At the PBEsol at r²SCAN's lattice level, Si on N's site next to a vacancy of N in β-Si3N4 (P63/m) (charge +1, C1 symmetry, atom: the defect's Si, with 1 N and 3 Si as neighbours) shows an Einstein frequency along the stiffest axis (all other atoms fixed) of 516 cm^-1.

According to PBEsol on HSE06 geometries, the Al_{Si}–O_{i} pair in Si (silicon) (charge 0, spin 1/2, about Cs symmetry, nucleus: Si with 4 Si at 2.36 to 2.37 Å, 3.66 Å from the atom with the most spin, mean of 2 alike) (remark: this charge is never the stable one; probably depends on the cell's size; sensitive to the k-mesh) has an integrated spin magnetization in the atom's Voronoi volume of 0.018 electrons.

At the ωB97M-V/SMD//B3LYP-D4 level, the aqueous-phase H3O⁺-promoted hydrolysis of the P–O linkage in PH(O)(OCH2CH3)-OCH2CH3 (microsolvated by 3 extra waters, 1 mol/L etchant, associative route) (remark: this method missed its lab check; probably too high, as the hydronium must stay beside the bond) shows a ΔG(separated reactants → reactant complex) at 25 °C of 21.2 kJ mol⁻¹, a G(TS1) − G(separated reactants) for P–O formation at 25 °C of 116.8 kJ mol⁻¹, a relative free energy ΔG of the adduct IM1 at 25 °C (separated reactants taken as zero) of 98.9 kJ mol⁻¹, a Gibbs free energy of the second transition state (H transfer) relative to the separated reactants at 25 °C of 103.1 kJ mol⁻¹ and a relative free energy at 25 °C of the adduct formed as the second intermediate, with the sum of the isolated reactants set to zero of 101.5 kJ mol⁻¹.

According to LAK ΔSCF on r²SCAN geometries, an O atom (bonded to 1 Si at 1.62 Å and 1 Ti at 1.84 Å with an angle of 133°; 2.0 Å into the amorphous SiO2 from the electrode's outer plane) in a stack of a-HfO2/a-SiO2 capacitor with TiN(001) top and bottom electrodes and an extra 1.7 O atoms per nm² (remark: atoms' shifts narrowly missed their lab check; one small model of the interface; the shift's zero is unsure by a few tenths of an eV; includes this model's interface dipole) has an O 1s BE shift (reference: mean peak position in amorphous HfO2, 3–5.5 Å from the metal) of -1.06 eV.

According to r²SCAN ΔSCF on r²SCAN+rVV10 geometries, a Mo atom (in Cl4Mo; bonded to 4 Cl, and to O of the surface) of the adsorbed product of the step O-H* + MoCl5 → O-MoCl4* + HCl on (101) surface of α-cristobalite SiO2 with a single-silanol density of 4.9 nm⁻² (surface coverage 0.61 nm⁻²) (remark: not checked against measurements; the product may have lower forms; about the mean of a spin-split line; functionals disagree widely; less sure for a transition metal in a compound) has an initial-state part of the Mo 3d5/2 shift (relative to Mo bonded to 6 C in gaseous hexacarbonylmolybdenum) of 4.30 eV.

According to B3LYP-D4/C-PCM, the fourth transition state in the aqueous cleavage of the In-P bond of In(OH)2(H2O)-PH2 (a cluster model of InP) by acetic acid (3 further explicit waters, etchant at 1 mol/L, a path on which the metal first binds the new group; at this point: In-P breaks) has an In-P bond distance (bond to the leaving group) of 3.770 angstrom and an unsigned wavenumber of the imaginary mode of 42 cm^-1.

According to r2SCAN, a freestanding (110) thin film (t = 0.61 nm) of NiAl (nickel monoaluminide) (Pm-3m) (3 atomic layers thick, top surface covered by an ordered hydrogen overlayer at 8.6 atoms nm⁻²) has a Fermi-level DOS normalized per conductor atom of 0.478 states/(eV atom).

According to r²SCAN ΔSCF on r²SCAN+rVV10 geometries, a surface O atom (bonded to 4 Al; 3.5 Å below the surface's top heavy atom; one of 10 alike) of fluorinated α-Al2O3(1-102), with 8.2 terminal F and 8.2 bridging F per nm² (remark: its lab check passed, but had no case like this; the surface is metastable, as it has a lower form) has an O 1s BE (vs. E_vac, one-point calibration to experiment) of 541.02 eV, an oxygen 1s core-electron binding energy shift (ΔCEBE) from the same level in the substrate of -0.14 eV, an O 1s CLS in the initial-state approximation, relative to the substrate peak of -0.21 eV and a final-state contribution to the O 1s core-level shift relative to the substrate peak of 0.07 eV.